Calculations on LuCd4O10B3 (space group Cm, monoclinic) with HSE06 yield a calculated direct gap E_g^dir of 3.85 eV.

Calculations on rock-salt KCl with MS2 yield a C33 of 44.5 GPa, a C44 of 6.7 GPa and a C66 of 6.7 GPa. Measurements on it find a C44 of 6.27 GPa (single crystal, 298 K, adiabatic).

With r2SCAN, we obtain for CsCl-type NH4Cl (space group P-43m, cubic) an atomisation energy per atom of 3.22 eV atom⁻¹. Experimentally, NH4Cl (solid, Pm-3m) has a cohesive energy of 3.0737 eV per atom (enthalpy of atomisation at 298.15 K).

With r²SCAN+rVV10, we obtain for tetragonal WSi2 a unit-cell edge length a of 3.206 Å and a c-axis lattice parameter of 7.795 Å. Experimentally, WSi2 (I4/mmm) has a = 3.21 Å (MoSi2 type).